Calculated properties

At the r2SCAN level, O vacancy in the vicinity of the a-Al2O3/a-ZrO2 interface (depth in a-Al2O3 = 0.9 Å, relative to interface 1) (remark: one site in one model; includes a wider rearrangement of the stack; a lower structure may be missing; the same calculation in HSE06 missed its lab check) shows a defect level (+2/0) above EV of a-ZrO2 of 3.29 eV.